When a 2-atom Co cluster on bare Si0.5Ge0.5(100), with buckled dimers (p(2×2)) (lowest form found, including any reaction with the surface) is calculated with r2SCAN+rVV10 (remark: this method missed its lab check; an atom lies within the surface; it reacts with the surface, and a lower structure may well be missing; the reference is hcp Co, though this method puts fcc lower), the excess energy per atom relative to the bulk metal is 0.37 eV.
We ran r2SCAN+rVV10 on HCl/GaAs(110) (0.7 molecules nm⁻² adsorbed on the clean surface) (1.35 nm² supercell) and found that its mean QTAIM (Bader) atomic charge of added H bonded to 1 As is -0.20 e and its mean H-As bond length for added hydrogen bonded to 1 As is 1.510 angstrom.
When a Ga atom (bonded to 4 O; 2.93 Å from the defect) (the lower in shift of 2 such) at an O vacancy holding one H (charge -1; as H on metal; the missing O was bonded to 2 Ga and 1 Zn; nearest metals Ga at 1.4 Å, Ga at 2.1 Å, Zn at 2.6 Å, Ga at 2.9 Å and Ga at 3.1 Å) in a-InGaZnO (In:Ga:Zn = 1:2:1) is calculated with r2SCAN meta-GGA (remark: not checked against measurements; a learned potential made the glass; it may ionize in a larger cell; metals trap two of the electrons, and in HSE06 such forms are almost never as stable as charge +1; without the cell's charged background, about 0.2 eV higher per unit of positive charge; with the core hole its sign may differ), the initial-state gallium 1s core-electron binding energy minus its mean value in the film without defects is -0.19 eV and the initial-state chemical shift of the Ga 1s XPS binding energy from the same atom's defect-free value is -0.01 eV.
When O at the Σ3 (112)[1-10] symmetric tilt grain boundary (coherent twin) in bcc W (1.36 solute atoms per nm²) is calculated with DFT (PBEsol) (remark: the same calculation in r2SCAN missed its lab check), the strongest-binding-site segregation energy, relative to the most stable site in bulk W (negative if bound) is -1.67 eV.
We ran r2SCAN meta-GGA on a cadmium dopant on a titanium site in tetragonal SrTiO3 (net charge -2 e) and found that its average Bader charge of 6 O atoms 2.2 Å from the defect center is -1.26 e, its average Bader charge of 8 Sr atoms 3.4 Å from the defect center is 1.62 e and its average Bader charge of 6 Ti atoms 3.9 Å from the defect center is 2.27 e.
We ran ωB97M-V//ωB97X-D3(BJ) on the gas-phase protolysis Rh(MeCp)(chd) + N2H4 → Rh(NH2NH)(chd) + MeCpH (MeCpH: 1-methylcyclopentadiene, chd: 1,3-cyclohexadiene) (remark: this method missed its lab check on transition metals' reaction enthalpies) and found that its enthalpy of reaction at 298 K is 148.8 kJ/mol, its ΔG_rxn (100 °C, 1 bar) is 140.3 kJ/mol, its ΔG_rxn (200 °C, 1 bar) is 137.8 kJ/mol, its ΔG_rxn (300 °C, 1 bar) is 135.2 kJ/mol and its ΔG_rxn (400 °C, 1 bar) is 132.6 kJ/mol.
When the gas-phase dissociative ionization e⁻ + Cr(CO)5(SMe2) → Cr(CO)4(SMe2) + CO⁺ + 2 e⁻ is calculated with ωB97M-V//ωB97X-D3(BJ) (remark: not checked against measurements), the 0 K thermochemical threshold energy is 15.67 eV.
We ran optB88-vdW//rev-vdW-DF2 on SiHCl2 adsorbed on Si-terminated tetragonal MoSi2(112) precovered with 1.8 C6H6 per nm² (supercell area of 1.65 nm²) (remark: the same calculation in rev-vdW-DF2 missed its lab check on clean surfaces) and found that its formation energy E_f with respect to gaseous HCl, SiH4 and H2 is -2.66 eV.
When a complex of a molybdenum dopant on an indium site and a nitrogen dopant on an oxygen site in bixbyite In2O3 (Ia-3) (charge +2, on the In site with 6 O at 2.13 to 2.23 Å, atom: Mo with 1 N at 1.75 Å and 5 O at 1.90 to 2.35 Å, part of the defect) is calculated with HSE06 ΔSCF on r2SCAN geometries (remark: such values missed their lab check, which had only other elements), the Mo 3d core-level binding energy shift relative to substitutional Mo on the In site in charge state +3 is -1.45 eV.
We ran r2SCAN meta-GGA on a Ga atom (neighbours O at 1.82, 1.84, 1.96, 2.07 and 2.26 Å; nearest metal Zn at 2.97 Å; 2.34 Å from the defect) at interstitial H (charge +1; as a hydroxyl; nearest metals Ga at 2.3 Å, Zn at 2.4 Å, Zn at 2.4 Å, Ga at 2.7 Å and Ga at 3.0 Å) in a-InGaZnO (In:Ga:Zn = 1:4:1) (remark: such values missed their lab check; a learned potential made the glass) and found that its nuclear quadrupole coupling constant C_Q of ⁷¹Ga is -38.1 MHz and its electric field gradient asymmetry parameter is 0.09.
When the band of the wag of H bonded to B and Mo (2 modes per cell) at the reacting site after the step BH3 → BH2* + H* on bare Mo(110) (1.1 nm² cell) is calculated with rev-vdW-DF2 (remark: such values missed their lab check in r2SCAN+rVV10; the product may have lower forms), the intensity-weighted average harmonic wavenumber is 431 cm^-1.
When a ferroelectric Pca2_1 Hf0.5Zr0.5O2(001) film sandwiched between Mo(110) electrodes under short-circuit conditions (8 cation planes thick, ordered alloy, bcc Mo strained to fit the film, abrupt single-domain model, polarization counted from cubic fluorite, with 1/2 O removed and 1/2 F added for each outermost cation at its top interface, polarized toward the top interface) is calculated with TASK on r2SCAN+rVV10 geometries (remark: not checked against measurements), the top-interface n-type SBH change from its stoichiometric value is 0.18 eV.
We ran r2SCAN meta-GGA on a ScN(110) slab (Fm-3m) (step-cut slab, t = 15.9 Å, 2D cell 4.50 × 6.36 Å, N atom nearest the vacuum) and found that its QTAIM atomic charge is -1.84 e and its nearest N–Sc separation is 2.085 angstrom.
When an O atom (bonded to 3 In and 1 Zn; 3.34 Å from the defect) at interstitial H (charge -1; as a hydroxyl; nearest metals Zn at 2.4 Å, Zn at 2.5 Å, Zn at 2.6 Å, Zn at 2.8 Å and In at 3.3 Å) in amorphous In-Zn oxide (In:Zn = 1:1) is calculated with r2SCAN meta-GGA (remark: not checked against measurements; a learned potential made the glass; it may ionize in a larger cell; metals trap two of the electrons, and in HSE06 such forms are almost never as stable as charge +1; without the cell's charged background, about 0.2 eV higher per unit of positive charge; with the core hole its sign may differ), the initial-state oxygen 1s core-electron binding energy minus its mean value in the film without defects is -0.20 eV and the initial-state chemical shift of the O 1s XPS binding energy from the same atom's defect-free value is -0.11 eV.
When amorphous Ru50Ti50 with one Ru atom replaced by Nb (averaged over the different sites) is calculated with RPBE on r2SCAN geometries (remark: the same calculation in r2SCAN missed its lab check; a learned potential made the glass; only 2 sites gave a value; sites were chosen for an easy hop of the host's atom), the Ea(vacancy hop) − Ea(Ru self-hop), from barrier difference minus vacancy binding is 0.08 eV.
When the reaction Pt(acac)2(g) + 3/4 (CH3)3CNH2(g) → Pt(s) + 7/4 Hacac(g) + 3/4 CH3C(CH2)NH2(g) + 3/4 C2H4(g) + 1/2 CO(g) (Hacac: acetylacetone (enol), acac: acetylacetonate) is calculated with rev-vdW-DF2 (remark: this method missed its lab check, putting depositions too far uphill), the electronic energy of reaction is 0.64 eV, the reaction free energy at 200 °C with each gas at 1 bar is -1.25 eV, the reaction free energy at 300 °C with each gas at 1 bar is -1.60 eV and the reaction free energy at 400 °C with each gas at 1 bar is -1.95 eV.
We ran r2SCAN ΔSCF on interstitial Rh in wurtzite GaN (P63mc) (charge +3, atom: Rh with 6 N at 2.15 to 2.21 Å and 6 Ga at 2.32 to 2.76 Å, part of the defect) (remark: such values missed their lab check, which had only other elements; less sure, as charge may have moved towards the hole) and found that its Rh 3d core-level shift with respect to the rhodium interstitial in the -1 charge state is 5.30 eV and its final-state component of the Rh 3d CLS (vs. Rh_i with q = -1) is -0.21 eV.
When a silicon dopant on an antimony site in stibnite Sb2S3 (at the 4c position, 5 × S at ⟨d⟩ = 2.70 Å) is calculated with r2SCAN+rVV10 with HSE06 band edges (remark: this method missed its lab check), the (+/−) level relative to the valence band maximum is 1.39 eV and the (+/−) level's depth below the conduction band minimum is 0.43 eV.
When C on N's site next to Mg on Al's site in wurtzite AlN (P63mc) (charge 0, spin 1, about Cs symmetry, nucleus: N with 4 Al at 1.88 to 1.90 Å, 2.97 Å from the atom with the most spin, mean of 2 alike) is calculated with PBEsol on HSE06 geometries (remark: the ground state is unsure), the ¹⁴N Fermi contact hyperfine constant is 2.69 MHz, the ¹⁴N anisotropic hyperfine constant b (A∥ = a + 2b) is 1.93 MHz and the Voronoi atomic spin population ρ is 0.071 electrons.
We ran HSE06 on r2SCAN+rVV10 geometries on BeO in the layered hexagonal phase, with the layers constrained to be flat (σ = 0) (remark: this method missed its lab check) and found that its calculated bandgap energy is 7.84 eV.
We ran r2SCAN-D4//ωB97X-D3(BJ) on the gas-phase oxidative addition of CH3OH to Rh(CH2CHCH2)(CO)2 to form RhH(CH2CHCH2)(CH3O)(CO)2 (remark: the same calculation in ωB97M-V missed its lab check on activation energies) and found that its enthalpy of the singlet transition state relative to the separated reactants at 298 K is 133.4 kJ/mol.
We ran harmonic transition-state theory on r2SCAN+rVV10//rev-vdW-DF2 on the reaction SiH2I2* → SiH2I* + I* on Si-terminated PtSi(011) (axes b < a < c) precovered with 6.3 I per nm² (supercell area of 1.58 nm²) (remark: the same calculation in rev-vdW-DF2 missed its lab check on clean surfaces' barriers; the surface itself rearranges; the barrier may be too high, as the path starts above the reactants' lowest state; the layer rearranges into a higher form than its reference, and a lower one may exist) and found that its log10 of the forward rate constant in s⁻¹ at 200 °C is -7.1, its log10 of the forward rate constant in s⁻¹ at 300 °C is -3.8, its log10 of the forward rate constant in s⁻¹ at 400 °C is -1.4 and its 300 °C reverse rate constant per site at unit coverages, log10(k/s⁻¹) is 6.7.
We ran dielectric-dependent range-separated hybrid r2SCAN on F on S's site in free-standing monolayer MoS2 (2H) under 4% biaxial tension (remark: such values missed their lab check) and found that its (+/0) level relative to the valence band maximum is 0.77 eV, its donor ionization energy (+/0) is 0.99 eV and its (+1/0) transition level referenced to vacuum is -5.60 eV.
We ran ωB97X-D3(BJ) on the gas-phase oxidative addition Pt(PF3)3 + CH4 → PtH(CH3)(PF3)3 (remark: the path may end in a higher isomer of the product) and found that its separation in the product of the carbon and hydrogen atoms whose bond was cleaved is 3.79 angstrom, its C-H Mayer BO (cleaved bond, product) is 0.12, its r(Pt–C) for the bond formed in the product is 2.16 angstrom, its Pt–C Mayer bond order in the product (new bond) is 0.72, its r(Pt–H) for the bond formed in the product is 1.63 angstrom and its Pt–H Mayer bond order in the product (new bond) is 0.74.
We ran ωB97M-V//r2SCAN+rVV10 on Hf(NMe2)4 adsorbed on a free monolayer of MoSe2 (coverage 0.66 per nm², intact) (remark: not checked against measurements) and found that its adsorption energy, defined as E(adsorbate/surface) − E(surface) − E(free adsorbate) is -0.86 eV.
When an In atom (bonded to 5 O and 1 H; to 5 O without the defect; 1.81 Å from the defect) at an O vacancy holding two H (charge 0; as two H on metals; the missing O was bonded to 3 In and 1 Ga; nearest metals Ga at 2.1 Å, In at 2.2 Å, In at 2.2 Å, In at 2.3 Å and In at 3.6 Å) in amorphous indium gallium oxide with an atomic In:Ga ratio of 3:1 is calculated with LAK on r2SCAN geometries (remark: such values missed their lab check, which had only other elements; a learned potential made the glass), the ¹¹⁵In NQCC (C_Q) is 274 MHz.
We ran binary-encounter-Bethe (BEB) theory on G0W0 levels//ωB97X-D3(BJ) on gaseous Y(NH2)(OiPr)2 (name: amidodiisopropoxoyttrium) (remark: not checked against measurements) and found that its electron-impact ionization rate constant (Maxwellian EEDF, Te = 2 eV) is 8.3e-16 m³/s, its electron-impact ionization rate constant (Maxwellian EEDF, Te = 3 eV) is 6.4e-15 m³/s, its electron-impact ionization rate constant (Maxwellian EEDF, Te = 5 eV) is 4e-14 m³/s and its electron-impact ionization rate constant (Maxwellian EEDF, Te = 10 eV) is 2e-13 m³/s.
When a slab model of the monoclinic ZrO2 (-111) surface (P21/c, free-standing, 6 cation layers) (2×1 cell, bare, 2 Al_Zr + 1 V_O per 89 Å² cell, dopants in the second cation layer) is calculated with PBEsol on r2SCAN+rVV10 geometries (remark: the same calculation in r2SCAN+rVV10 missed its lab check), the E(Al in the given layer) − E(Al at the film center) is -0.239 eV per Al.
We ran HSE06 at r2SCAN's lattice on a complex of a magnesium dopant on a hafnium site and a nitrogen dopant on an oxygen site in o-HfO2 (Pca2_1) (net charge +3, oxygen site of coordination number 3, defect symmetry C1) and found that its mean separation of the defect's nitrogen atom from 2 neighbouring oxygen atoms is 1.245 angstrom.
We ran HISS on Fe on Mg's site in MgO (Fm-3m) (net spin 4 μB at charge +2 and 5 μB at charge +1) (remark: from an extrapolated curve; such values missed their lab check) and found that its Franck–Condon relaxation energy in charge state +2 after a vertical transition from charge state +1 is 1.32 eV and its Huang–Rhys S of the final charge state +2 after a vertical transition at the geometry of charge state +1 is 20.
We ran RPBE//rev-vdW-DF2 on the reaction CH3C(CH2)CH2* → tmm* + H* on Al-terminated NiAl(100) (tmm: trimethylenemethane) and found that its energy barrier for the surface reaction from the adsorbed initial state is 0.81 eV.
When a complex of a zinc dopant on a gallium site and a phosphorus vacancy in GaP (charge +1, spin 1/2, about C3v symmetry, nucleus: P with 4 Ga at 2.36 Å, 5.79 Å from the atom with the most spin, mean of 6 alike) is calculated with DD-PBE0 on HSE06 geometries (remark: this charge is never the stable one; the isotropic part lacks core polarization), the ³¹P isotropic hyperfine interaction a_iso is 16.8 MHz and the ³¹P dipolar HFC A_dip (A∥ = A_iso + 2A_dip) is 1.42 MHz.